Simulation summary

[r2SCAN meta-GGA] ZrSiO₄ (I4₁/amd), V_Zr-P_Si pair, charge -1, atom: P with 4 O at 1.50 to 1.57 Å, part of the defect: ground-state Bader charge of P = 3.75 e